Computed values

r²SCAN gives Ga3RhSr3 in C2/m a Rh-site V_zz of -2.53 ×10²¹ V/m² and an EFG asymmetry parameter η at the Rh site of 0.89.
r²SCAN shifted to the HSE06 gap gives WTiZnBa3O9 in P63mc an optical absorption edge at 1 μm⁻¹ (direct transitions only) of 4.64 eV, a calculated absorption edge offset above E_g of 0.23 eV, an optical absorption edge at 10 μm⁻¹ (direct transitions only) of 4.93 eV, an α_direct at λ = 589 nm of 0.00 per μm and an ideal solar cell efficiency for a 0.5 μm thick absorber with direct absorption only of 0.0 %.
r²SCAN+rVV10 gives MnHgTe2 in R3m a L* (CIELAB colour) of 72, a colour parameter a* of 1, a CIELAB yellow-blue coordinate b* of 0.00 and a CIE 1976 a,b chroma of 1.
r²SCAN gives SnIn4Sr in P6/mmm a Fermi-level density of states g(E_F) in the presence of SOC of 0.38 per eV per atom.
r²SCAN+rVV10 predicts that C10H6N6O3 in P-1 has a G of 5.0 GPa, an E-modulus of 13.3 GPa, a Poisson ratio (ν) of 0.34, a mass density of 1.65 g/cm3, a modulus of hydrostatic compression of 12.5 GPa and a universal anisotropy index A^U of 3.2.
r²SCAN gives Ga9Pt2Tm3 in Immm a real part of the dielectric constant at a wavelength of 633 nm of 4.3 and an imaginary permittivity ε″ at 633 nm of 25.
r²SCAN gives Cs3ReH8 in I-42m a minimum Re–H interatomic distance of 1.70 Å and a minimum Cs–H interatomic distance of 2.94 Å.
r²SCAN gives InCuRu2Sc4 in R-3m a Bader volume averaged over Sc sites of 10.9 Å³, a Bader volume averaged over Ru sites of 27.2 Å³, a Bader volume averaged over Cu sites of 19.6 Å³ and a Bader volume averaged over In sites of 24.5 Å³.
r²SCAN+rVV10 predicts that PdCd2Cl6 in C2/c has a n(Cd 4d) per atom summed over filled states of 10, an occupied Cd 4d band centre relative to the VBM of -7.32 eV, a n(Pd 4d) per atom summed over filled states of 8.8, an occupied Pd 4d band centre relative to the VBM of -1.50 eV, a n(Cl 3p) per atom summed over filled states of 5.5 and an occupied Cl 3p band centre relative to the VBM of -2.37 eV.
r²SCAN predicts that HfZr4Rh in C2/m has a n(Hf 5d) per atom summed over filled states of 2.9, a hafnium 5d band centre (filled states only, Fermi level at zero) of -1.74 eV, a n(Zr 4d) per atom summed over filled states of 3.1, a zirconium 4d band centre (filled states only, Fermi level at zero) of -1.79 eV, a n(Rh 4d) per atom summed over filled states of 8.2 and a rhodium 4d band centre (filled states only, Fermi level at zero) of -3.25 eV.
r²SCAN gives Be2Ce3Si4 in C2/m a mean atomic volume of 19.5 Å3/atom.
r²SCAN shifted to the HSE06 gap predicts that CeCaLi2F8 in I-4 has an optical absorption edge at 1 μm⁻¹ (direct transitions only) of 4.84 eV, a calculated absorption edge offset above E_g of 0.02 eV, an optical absorption edge at 10 μm⁻¹ (direct transitions only) of 4.89 eV, an α_direct at λ = 589 nm of 0.00 per μm and an ideal solar cell efficiency for a 0.5 μm thick absorber with direct absorption only of 0.0 %.